First-principles data

- ZnO:Pb (P63mc, [Pb] = 1.2×10²¹ cm⁻³, 2.78% of Zn sites), periodic array of neutral dopants, at the undoped r2SCAN lattice, no spin-orbit coupling: HSE06 on r²SCAN geometries (remark: not checked against measurements) calculated undoped host band gap 2.514 eV, calculated gap between occupied and unoccupied bands of the doped supercell at the sampled k-points 1.936 eV
- Se-doped InSb (F-43m, 2.3×10²⁰ cm⁻³, 1.56% of Sb sites substituted), periodic array of neutral dopants, at the undoped r2SCAN+rVV10 lattice, no spin-orbit coupling: TASK on r²SCAN geometries (remark: not checked against measurements) calculated undoped host band gap 0.403 eV
- heavily Sn-doped diamond (Fd-3m, doping concentration 2.8 × 10²¹ cm⁻³, 1.56% of C lattice sites), periodic array of neutral dopants, at the undoped r2SCAN lattice, no spin-orbit coupling: LAK on r²SCAN geometries (remark: not checked against measurements) calculated undoped host band gap 4.748 eV